Simulation summary

Ca4N5Sc3 in R-3m / PBEsol / phonon-limited resistivity at 300 K: 6.3 μΩ cm
AuSe in P21/c / r²SCAN+D4 / formation energy: -0.08 eV/atom; vs experimental value: AuSe (α, C2/m): formation enthalpy = -1.9 kcal/mol (298 K)
CuLaNi2Zn2 in Cmmm / r2SCAN / phonon-limited resistivity at 300 K: 17.8 μΩ cm
AsF6Hg2 in P321 / r²SCAN+rVV10 / bulk modulus: 21 GPa
CdP2 in I4122 / G0W0 with spin-orbit coupling / calculated band gap: 1.46 eV; vs experimental value: CdP2 (phase not stated): band gap = 1.93 eV (approximate)
AgZn2BO4 in I-42m / HSE06 / calculated band gap: 2.08 eV
As3CsGeRb4 in Pnma / HSE06 / calculated band gap: 0.98 eV
Ti2Nb2V3Zn5 in P-6m2 / linear response in PBEsol / electron-phonon coupling λ: 0.46